{"compound": "CaOSrTe", "space_group": "P4/nmm, No. 129", "method": "r²SCAN", "bulk/shear modulus ratio": 2.35, "longitudinal elastic wave velocity (vl) [km/s]": 4.23, "transverse elastic wave velocity vt [km/s]": 2.21, "average speed of sound [km/s]": 2.47, "ΘD [K]": 251, "theoretical minimum κL [W m-1 K-1]": 0.56}
{"compound": "AsCuHNp", "space_group": "P4/nmm, No. 129", "method": "r²SCAN", "Np–H nearest-neighbor distance [Å]": 2.34, "Cu–As nearest-neighbor distance [Å]": 2.49}
{"compound": "AgCl6Mn2Na", "space_group": "R3, No. 146", "method": "r²SCAN+U", "silver 4d occupation number per atom": 9.9, "band center ε_4d − E_VBM of occupied Ag states [eV]": -1.30, "manganese 3d occupation number per atom": 5.2, "band center ε_3d − E_VBM of occupied Mn states [eV]": -2.98, "chlorine 3p occupation number per atom": 5.7, "band center ε_3p − E_VBM of occupied Cl states [eV]": -2.45}
{"compound": "RhSnS3", "space_group": "P21/m", "method": "r²SCAN+rVV10", "mean atomic volume [Å³/atom]": 20}
{"compound": "ordered CuIn0.5Al0.5Se0.5S1.5", "space_group": "P1, No. 1", "method": "r²SCAN", "electron DOS mass mde [m_0]": 0.18, "effective density of states in the conduction band at room temperature [cm^-3]": 2e+18, "energy offset of the second conduction band from the first [eV]": 1.28, "mh [m_0]": 1.1, "mdh* [m_0]": 1.8, "effective density of states in the valence band at room temperature [cm^-3]": 5.9e+19}
{"compound": "BaBr8MoTl2", "space_group": "P2/m, No. 10", "method": "r²SCAN+U+rVV10", "mean atomic volume [Å³/atom]": 34}
{"compound": "CoHfIn", "space_group": "Cmcm, No. 63", "method": "r²SCAN", "average interband ε₂ between 800 and 2500 nm": 35}
{"compound": "SnTe2", "space_group": "Pbca", "method": "r²SCAN+rVV10", "R(450 nm) [%]": 43, "R(550 nm) [%]": 39, "R(633 nm) [%]": 41, "R(650 nm) [%]": 41}
{"compound": "CrO10TiV2", "space_group": "P-4m2, No. 115", "method": "r²SCAN + SOC", "spin-splitting energy ΔE (VB) [meV]": 0.00, "conduction-band spin splitting [meV]": 0.00, "spin-splitting coefficient α for conduction electrons [eV Å]": 0.05}
{"compound": "Br8In3PbTl3", "space_group": "R-3m, No. 166", "method": "r²SCAN+rVV10", "thallium electric field gradient (Vzz) [×10²¹ V/m²]": 3.67, "thallium electric field gradient (EFG) asymmetry parameter": 0.55, "lead electric field gradient (Vzz) [×10²¹ V/m²]": 0.033, "lead electric field gradient (EFG) asymmetry parameter": 0.00, "indium electric field gradient (Vzz) [×10²¹ V/m²]": 1.37, "indium electric field gradient (EFG) asymmetry parameter": 0.53}
{"compound": "CI2Lu2", "space_group": "R-3m, No. 166", "method": "r²SCAN+rVV10", "electron effective mass m* [m_0]": 0.48}
{"compound": "Ba2MgPd", "space_group": "R3m, No. 160", "method": "r²SCAN+rVV10", "remark": "metallic, and in good metals electrons carry most of the heat", "electronic part of the thermal conductivity (WF law, r2SCAN, 300 K) [W m-1 K-1]": 14, "bulk/shear modulus ratio": 3.65, "longitudinal elastic wave velocity (vl) [km/s]": 2.32, "transverse elastic wave velocity vt [km/s]": 1.04, "average speed of sound [km/s]": 1.17, "ΘD [K]": 102, "theoretical minimum κL [W m-1 K-1]": 0.21}
{"compound": "C10H6Cl2N2S2", "space_group": "P-1, No. 2", "method": "HSE06", "computed min. direct gap [eV]": 3.24, "computed Eg^SOC [eV]": 3.19}
{"compound": "FeIrNi4", "space_group": "Cmmm, No. 65", "method": "r²SCAN", "absolute value of the spin moment μS at the Fe site (SOC included) [μ_B]": 3.17, "absolute value of the spin moment μS at the Ni site (SOC included) [μ_B]": 0.81, "absolute value of the spin moment μS at the Ir site (SOC included) [μ_B]": 0.66, "net spin magnetic moment including spin–orbit interaction [μB per formula unit]": 6.74}
{"compound": "CuSnZn", "space_group": "F-43m, No. 216", "method": "r²SCAN", "reflection dip wavelength λ_dip [nm]": 610, "dip reflectivity R_dip [%]": 44}
{"compound": "CaGaO5Ta", "space_group": "C2/c, No. 15", "method": "HSE06", "computed min. direct gap [eV]": 5.35, "computed Eg^SOC [eV]": 5.28, "computed lowest direct energy gap with spin–orbit effects [eV]": 5.32}